DFT results

rhombohedral InGa3AlP5 in R3m, No. 160, Vac_P^0 center (site 3 of 5), 40 atoms per supercell; DFT (r2SCAN); theoretical occupied-unoccupied gap: 0.000 eV
rhombohedral Ga5AlN6 in R3, No. 146; DFT (r2SCAN); E_form: -0.82 eV per atom
C49 HfSi2 in Cmcm, (100) surface, 3.7 Å film; DFT (PBEsol); theoretical band-gap energy: 0.00 eV; vs measured: bulk HfSi2 (Cmcm): band gap 0 eV (metallic, no gap)
VWCN in R3m, (11-20) surface, 6.1 Å film; DFT (r2SCAN) (remark: doubtful: it includes the strain energy of another functional's geometry); surface energy: 2.26 J m-2
cubic Sr2RuFeO6 in Fm-3m, No. 225; revPBE (remark: not the ground state); electronic density of states near the Fermi level (within about 0.4 eV): 0.649 states/eV per atom; spin polarization P close to the Fermi level: 23.47 %; largest local magnetic moment (spin contribution): 3.648 μ_B
orthorhombic Ta2VC3 in Immm, No. 71; DFT (PBE); electronic density of states near the Fermi level (within about 0.2 eV): 0.424 states/eV per atom
monoclinic WMoO6 in Pm, No. 6, 2D form, 1L; SCAN; theoretical smallest valence-to-conduction band gap at the same k-point: 2.459 eV
monoclinic Bi2InSbTe3Se3 in Cm, No. 8, 2D form, 1L; PET-OMat-S+D3(BJ) (machine-learned potential); cleavage energy: 0.40 J m-2
orthorhombic Ga3AlP4 in Pmm2, No. 25, Al_Ga^0 center (site 2 of 2), 32-atom supercell, referenced to the pure elements; DFT (PBEsol); ΔEf: -0.32 eV
TiNbO4, (100) film, about 10 Å thick ({110} on the underlying tetragonal axes), with Se for the outermost O; AM05; electronic density of states near the Fermi level (within about 0.2 eV): 0.521 states/eV per atom; spin polarization P close to the Fermi level: 13.74 %; largest local magnetic moment (spin contribution): 0.502 μ_B
hexagonal Ba3C in P6_3/mcm, No. 193, Zr_Ba center, Zr doping level: 16.7%; DFT (PBE); electronic density of states near the Fermi level (within about 0.4 eV): 1.030 states/eV per atom
cubic ReSTe(001) in F-43m, No. 216, 15.0 Å thick film; DFT (r2SCAN); surface energy: 0.58 J m-2
trigonal Cd6SeSTe4 in P3, No. 143; Stillinger-Weber (force field); isotropic shear modulus μ (Hill approximation): 23.63 GPa; Young's modulus (Voigt–Reuss–Hill average): 60.65 GPa; frequency of the highest optical mode at Γ in the computed cell: 334.1 cm-1; ΔE_mix vs. P31m Cd3SeTe2 and P31m Cd3STe2: -0.457 meV/atom; isotropic Poisson ratio (VRH): 0.283; longitudinal sound velocity vl (polycrystalline): 3.688 km/s
tetragonal SiS2 in I-42d, (110) surface, 9.5 Å film; hybrid DFT (HSE06); electron affinity χ: 3.99 eV
chalcopyrite LiGaTe2; DFT (PBEsol); static relative permittivity: 10.0
orthorhombic Ta2O5(010) in Cmmm, No. 65, 6.5 Å thick film; DFT (r2SCAN) (remark: doubtful: it includes the strain energy of another functional's geometry); surface energy: 0.82 J m-2
corundum-type Ga2O3(0001), 6.8 Å thick film; PBE+D3(BJ) (remark: doubtful: it includes the strain energy of another functional's geometry); surface energy: 1.14 J m-2
CuPt-ordered In2PAs(11-20), 8.5 Å thick film; PBE+D3; theoretical band-gap energy: 1.10 eV
tetragonal GeSc2S4(100) in I-4m2, No. 119, 7.8 Å thick film; DFT (PBEsol); electron affinity χ: 4.10 eV
BaAlSi in P-6m2, (11-20) surface, 10.7 Å film; DFT (r2SCAN); electronic density of states near the Fermi level (within about 0.2 eV): 0.545 states/eV per atom
VWSi2C4 in P3m1, neutral Si vacancy (site 2 of 2), 32-atom cell; DFT (r2SCAN); electronic density of states near the Fermi level (within about 0.4 eV): 0.301 states/eV per atom
monoclinic Hf3S4Se2 in C2/m, No. 12, 2D form, 1L; PBE0@PBE; electron affinity χ: 4.41 eV
hexagonal Mg2Zr3O8 in P6_3mc, No. 186; HSE06@PBE; theoretical largest Eg near the Fermi energy: 6.008 eV; theoretical occupied-unoccupied gap: 6.008 eV
hexagonal LiNbO2 in P6_3/mmc, No. 194, Vac_Nb^0 center, 32 atoms per supercell; DFT (PBE) (remark: doubtful: the moment doesn't fit the electron count, so bands are partly filled on this k-mesh); cell spin magnetic moment: 1.125 μ_B; largest local magnetic moment (spin contribution): 0.284 μ_B
AlBN2 in Cm, (010) surface, 6.8 Å film; DFT (LDA) (remark: doubtful: it includes the strain energy of another functional's geometry); surface energy: 1.98 J m-2
Heusler ZrCu2Al; DFT (LDA); electronic density of states near the Fermi level (within about 0.2 eV): 0.309 states/eV per atom; average Fermi velocity: 7.246 10⁵ m/s
orthorhombic PbMnO4 in Cmmm, No. 65, -1.2% biaxial strain in the (001) plane, {001} in the parent tetragonal cell; PBE0; theoretical largest Eg near the Fermi energy: 0.958 eV; theoretical occupied-unoccupied gap: 0.958 eV; largest local magnetic moment (spin contribution): 3.093 μ_B
CuPt-ordered AlGaAs2(11-20) in R3m, No. 160, 8.0 Å thick film; DFT (PBEsol); theoretical smallest valence-to-conduction band gap at the same k-point: 1.429 eV
orthorhombic SnGeO4(100) in Pmn2_1, No. 31, 9.2 Å thick film; DFT (PBEsol); electron affinity χ: 6.20 eV
rhombohedral CoNiSi4(11-20) in R-3m, No. 166, 3.8 Å thick film; DFT (PBEsol); E_vac − EF: 4.72 eV
trigonal Ga2AlP3 in P3m1, No. 156, Vac_Ga^0 center (site 1 of 2), 24-atom supercell, referenced to the pure elements; DFT (LDA) (remark: doubtful: it includes the strain energy of another functional's geometry); ΔEf: 4.44 eV
trigonal NbSeTe in P-3m1, No. 164, 2D form, 5 ML; DFT (r2SCAN) (remark: doubtful); E_vac − EF: 5.48 eV